amorphous TiO2 surface bearing 4.1 OH groups per nm², reaction MoCl5 → MoCl4* + Cl* at a full inhibitor layer of aniline (bound by aniline + OH* → C6H6N* + H2O; 2.7 per nm²), less one molecule per cell,, A = 1.46 nm², P = 10 Pa; transition-state theory on HSE06-D3(BJ)//r²SCAN+rVV10 (remark: not checked against measurements; one patch of a glass that a learned potential made; with estimated vibrations); log10[k(400 °C)/s⁻¹] for the adsorbed precursor state reacting 3.5